DFT results

Task: estimate the r²SCAN+rVV10 result for amorphous Al–Hf–Ta–O (19.3 at.% Al, 11.4 at.% Hf, 5 at.% Ta and 64.3 at.% O) (remark: a learned potential made the glass).
Answer: ε∞ 3.61 and static dielectric constant (electronic + ionic) 14.0

Task: estimate the r²SCAN+rVV10 result for amorphous AgSbSe (atomic ratio Ag:Sb:Se = 7:43:50) (remark: a learned potential made the glass).
Answer: ε∞ 13.5 and static dielectric constant (electronic + ionic) 32.5

Q: What does r²SCAN+rVV10 give for amorphous Zr–Y–O–N (26.1 at.% Zr, 14.7 at.% Y, 29.6 at.% O and 29.6 at.% N) (remark: a learned potential made the glass)?
A: The ε∞ is 5.93 and the static dielectric constant (electronic + ionic) is 28.1.

Q: What does r²SCAN+rVV10 give for amorphous Si50Mg27Al23 oxide (remark: a learned potential made the glass)?
A: The ε∞ is 2.47 and the static dielectric constant (electronic + ionic) is 6.66.

Q: What does r²SCAN+rVV10 give for amorphous BN:H (39 at.% B, 26 at.% N and 35 at.% H, 1.960 g/cm3) (remark: a learned potential made the glass)?
A: The ε∞ is 4.12 and the static dielectric constant (electronic + ionic) is 6.39.

Q: What does r²SCAN+rVV10 give for amorphous Nb–Ti–Si–O (14.5 at.% Nb, 11.7 at.% Ti, 4.6 at.% Si and 69.1 at.% O) (remark: a learned potential made the glass)?
A: The ε∞ is 4.37 and the static dielectric constant (electronic + ionic) is 19.9.

Q: What does r²SCAN+rVV10 give for amorphous Si36Al32Ti25P7 oxide (remark: a learned potential made the glass)?
A: The ε∞ is 2.96 and the static dielectric constant (electronic + ionic) is 8.06.

Q: What does r²SCAN+rVV10 give for amorphous Si–Li–Na–O (25.8 at.% Si, 10.2 at.% Li, 4.9 at.% Na and 59.1 at.% O) (remark: a learned potential made the glass)?
A: The ε∞ is 2.25 and the static dielectric constant (electronic + ionic) is 5.51.

Task: estimate the r²SCAN+rVV10 result for amorphous Si–Sr–O–N (35.9 at.% Si, 6.8 at.% Sr, 14.9 at.% O and 42.4 at.% N) (remark: a learned potential made the glass).
Answer: ε∞ 3.59 and static dielectric constant (electronic + ionic) 9.38

Q: What does r²SCAN+rVV10 give for amorphous Hf84Mg16 oxynitride with 21% N (remark: a learned potential made the glass)?
A: The ε∞ is 4.77 and the static dielectric constant (electronic + ionic) is 19.8.

Q: What does r²SCAN+rVV10 give for amorphous GeSeS (atomic ratio Ge:Se:S = 40:39:21) (remark: a learned potential made the glass)?
A: The ε∞ is 7.66 and the static dielectric constant (electronic + ionic) is 14.2.

Q: What does r²SCAN+rVV10 give for amorphous Ta–La–Nb–Hf–O (16.8 at.% Ta, 5.5 at.% La, 4.9 at.% Nb, 3.4 at.% Hf and 69.4 at.% O) (remark: a learned potential made the glass)?
A: The ε∞ is 4.30 and the static dielectric constant (electronic + ionic) is 21.4.

Q: What does r²SCAN+rVV10 give for amorphous Ta–La–O (20.6 at.% Ta, 11.1 at.% La and 68.3 at.% O) (remark: a learned potential made the glass)?
A: The ε∞ is 4.12 and the static dielectric constant (electronic + ionic) is 20.2.

Task: estimate the r²SCAN+rVV10 result for amorphous Si–La–O (27 at.% Si, 7.6 at.% La and 65.4 at.% O) (remark: a learned potential made the glass).
Answer: ε∞ 2.64 and static dielectric constant (electronic + ionic) 7.73

Task: estimate the r²SCAN+rVV10 result for amorphous Si–Zr–O–N (27.4 at.% Si, 8.6 at.% Zr, 48 at.% O and 16 at.% N) (remark: a learned potential made the glass).
Answer: ε∞ 3.14 and static dielectric constant (electronic + ionic) 7.64

Q: What does r²SCAN+rVV10 give for amorphous Zr–Al–Ta–O (12.4 at.% Zr, 11.4 at.% Al, 9.7 at.% Ta and 66.4 at.% O) (remark: a learned potential made the glass)?
A: The ε∞ is 4.06 and the static dielectric constant (electronic + ionic) is 17.5.